Calculated properties

Compound  Symmetry  Case  Method  Remark  Formation energy [eV]
Nb2AsP  Cm  neutral P monovacancy (site 2 of 2), supercell size: 24 atoms, reference: pure elements  SevenNet-0 (machine-learned potential)  -  3.09
CaCu2Zn2  I4/mmm  neutral Cu monovacancy (6-fold site), supercell size: 30 atoms, reference: pure elements  DFT (PBEsol)  -  0.49
Sr2Zn3Ga5  P-4m2  neutral Zn monovacancy (5-fold site), supercell size: 30 atoms, reference: pure elements  r2SCAN+D3(BJ)-ATM  -  1.36
Sr2MoAlO6  Fm-3m  neutral Al antisite on the Mo site, supercell size: 40 atoms, reference: pure elements  r2SCAN meta-GGA  -  -2.96
Nb5MoSn2  P-4m2  neutral Sn monovacancy, supercell size: 32 atoms, reference: pure elements  MACE-MPA-0 (machine-learned potential)  -  3.88
CaAuAl4Ge2  R-3m  neutral C interstitial defect, supercell size: 32 atoms, reference: pure elements  SevenNet-0 (machine-learned potential)  -  1.92
SrN6  Fddd  neutral O interstitial defect, 56-atom host supercell, N-rich regime  LAK  doubtful: it includes the strain energy of another functional's geometry  0.88
RhCo3Al4  P4/mmm  neutral Co monovacancy (site 1 of 2), supercell size: 32 atoms, reference: pure elements  SOGGA11  doubtful: it includes the strain energy of another functional's geometry  0.88
M-carbon (C)  C2/m  neutral Li interstitial defect, supercell size: 32 atoms, reference: pure elements  MACE-MPA-0 (machine-learned potential)  -  2.87
Ca8Y  I4/mmm  neutral Y antisite on the Ca site (next to 10 Ca and 2 Y), 27-atom host supercell, Ca-rich regime  DFT (PBEsol)  -  -0.13
SrAl2Te4  I422  neutral Te monovacancy, supercell size: 28 atoms, reference: pure elements  MACE-MPA-0 (machine-learned potential)  -  2.70
Mg3CdZn3O7  Cm  neutral O monovacancy (site 4 of 7), supercell size: 28 atoms, reference: pure elements  HSE06 hybrid DFT  doubtful: it includes the strain energy of another functional's geometry  3.21
Zr4V2C3N3  P3m1  neutral N monovacancy (next to 6 V), supercell size: 36 atoms, reference: pure elements  LAK  doubtful: it includes the strain energy of another functional's geometry  1.37
Pb2SnSeTe2  P1  neutral Se monovacancy (next to 4 Pb and 2 Sn), supercell size: 24 atoms, reference: pure elements  DFT (PBEsol)  doubtful  2.17
In2GaAsSb2  I-4m2  neutral Ga antisite on the Sb site, supercell size: 30 atoms, reference: pure elements  DFT (PBEsol)  -  1.17
SrNi6P2  P4/mmm  neutral Ni monovacancy (14-fold site), supercell size: 36 atoms, reference: pure elements  SevenNet-0 (machine-learned potential)  -  1.23
HfZr2NbZn8  Cm  neutral Zr vacancy (next to 1 Nb, 12 Zn and 3 Zr), 36-atom cell, from the pure elements  r2SCAN+SOC  doubtful: it includes the strain energy of another functional's geometry  1.86
Ti2TaNbC4  Pmmm  neutral C monovacancy (next to 2 Nb, 2 Ta and 2 Ti), supercell size: 32 atoms, reference: pure elements  r2SCAN meta-GGA  -  0.91
Ti4BN2  Cmcm  neutral Ti monovacancy (next to 3 N), supercell size: 42 atoms, reference: pure elements  WC  doubtful: it includes the strain energy of another functional's geometry  4.44
RuIrNi2Al4  R-3m  neutral Al antisite on the Ir site, supercell size: 32 atoms, reference: pure elements  HSE06 hybrid DFT  doubtful: it includes the strain energy of another functional's geometry  2.72
Hf2TiZrO8  I-4  neutral Hf antisite on the Zr site, supercell size: 48 atoms, reference: pure elements  r2SCAN+D3(BJ)-ATM  doubtful: it includes the strain energy of another functional's geometry  -0.10
Mg5Pt2  P-1  neutral Mg monovacancy (next to 8 Mg and 4 Pt), 28-atom host supercell, Pt-rich regime  HSE06 hybrid DFT  doubtful: it includes the strain energy of another functional's geometry  0.57
BaZn3Ga  I4mm  neutral native Zn interstitial, supercell size: 25 atoms, reference: pure elements  DFT-LDA  doubtful: it includes the strain energy of another functional's geometry  0.49
TiV2Sb  P42/mmc  neutral vanadium antisite on the Ti site, supercell size: 32 atoms, reference: pure elements  PET-OMAD-S (machine-learned potential)  -  0.19
La3Zn2Sn2  Immm  neutral Zn vacancy, 35-atom cell, from the pure elements  DFT (PBEsol)  -  1.29
Bi4Sb2Se3Te6  P3m1  neutral Se antisite on the Te site (site 3 of 6), supercell size: 60 atoms, reference: pure elements  SCAN+rVV10  doubtful: it includes the strain energy of another functional's geometry  -0.09
TiGe3O8  P2/m  neutral native O interstitial, supercell size: 48 atoms, reference: pure elements  HSE06 hybrid DFT  doubtful: it includes the strain energy of another functional's geometry  3.00
ScOBr  -  neutral Br vacancy in a sheet, 24-atom cell, from the pure elements  DFT (PBEsol)  -  3.73
Mg3ScNi4  P4/mmm  neutral Mg monovacancy (next to 5 Mg, 8 Ni and 1 Sc), supercell size: 32 atoms, reference: pure elements  DFT (PBEsol)  -  2.24
CuAsO4  I-4  neutral H interstitial, 24-atom cell, from the pure elements  r2SCAN meta-GGA  -  -1.63
HfZrCS  P-3m1  neutral S monovacancy, supercell size: 32 atoms, reference: pure elements  r2SCAN+D3(BJ)+SOC  -  4.83
Hf3Se4Te2  P3m1  neutral Te monovacancy (site 2 of 2), supercell size: 36 atoms, reference: pure elements  HSE06+D3(BJ)  doubtful: it includes the strain energy of another functional's geometry  3.86